Calculated properties

r2SCAN+rVV10 predicts that Rb4Cu4Br8Cl3 [Cmmm, orthorhombic] has a formation energy from the elements of -1.19 eV per atom.
r2SCAN+rVV10 predicts that CsBaAs2P5 [P21/m] has a formation energy from the elements of -0.56 eV per atom.